PBE run on C7 Mo6 W1 (P-6m2) finished: density of states N(E) averaged over approximately EF ± 0.4 eV = 0.220 states/eV per atom
PBE+D3(BJ) run on Nb1 S4 V1 (P-6m2), neutral Nb vacancy defect, 24-atom simulation cell finished: density of states N(E) averaged over approximately EF ± 0.4 eV = 0.563 states/eV per atom, spin polarization around the Fermi energy = -13.19 %, M_tot per cell = 2.495 Bohr magnetons, maximum atom-resolved spin moment = 0.645 Bohr magnetons
PBE run on H2 Li2 Pt1 (I4/mmm) finished: density of states N(E) averaged over approximately EF ± 0.4 eV = 0.095 states/eV per atom
PBEsol run on Ge2 Ir1 Ni1 Pd2 (P4/nmm) finished: density of states N(E) averaged over approximately EF ± 0.4 eV = 0.425 states/eV per atom
r²SCAN run on C4 La1 Ni2 Y1 (Pmm2), neutral La-on-Y antisite, 32-atom simulation cell finished: density of states N(E) averaged over approximately EF ± 0.4 eV = 0.333 states/eV per atom
PBE run on Li1 Sc1 Sn1 (F-43m) finished: density of states N(E) averaged over approximately EF ± 0.4 eV = 0.231 states/eV per atom
PBEsol run on Au2 Ga2 In1 (P6_3/mmc), Cd-on-Ga substitution, Cd doping level: 25% finished: density of states N(E) averaged over approximately EF ± 0.4 eV = 0.346 states/eV per atom
LDA run on ordered Hf0.5Ti0.5N (P-6m2) finished: density of states N(E) averaged over approximately EF ± 0.4 eV = 0.290 states/eV per atom
AM05 run on N3 Nb2 Ta1 (P-6m2), neutral Ta vacancy defect, 24-atom simulation cell finished: density of states N(E) averaged over approximately EF ± 0.4 eV = 0.268 states/eV per atom
r²SCAN run on Cu3Sn (P63/mmc) finished: density of states N(E) averaged over approximately EF ± 0.4 eV = 0.249 states/eV per atom
PBEsol run on As2 Ba1 Pd2 (P4/mmm), Sb-on-As substitution, Sb doping level: 12.5% finished: density of states N(E) averaged over approximately EF ± 0.4 eV = 0.517 states/eV per atom
LDA run on Al5 Ni2 (I4/mmm), Zn-on-Al substitution (4-fold site), Zn doping level: 20% finished: density of states N(E) averaged over approximately EF ± 0.4 eV = 0.376 states/eV per atom